Calculations on monoclinic LaY3Sc4O12 (Pm) with HSEsol (remark: doubtful: it includes the strain energy of another functional's geometry) yield an alloy formation enthalpy from the Pnma parent compounds LaScO3 and YScO3 of 8.527 meV/atom.